crystal	symmetry	system	functional	mean relative phonon linewidth at 600 K (BTE, HSE06) [%]
SrLa2Nb2WO12	C2/c	temperature: 600	Boltzmann equation in the hybrid HSE06	8.11
La2CrO6	C2/c, #15	temperature: 600	Boltzmann equation in the hybrid HSE06	11.17